## cubic Cu<sub>3</sub>TiTe<sub>4</sub> (space group No. 215)
r2SCAN+rVV10 results
bulk modulus: 35 GPa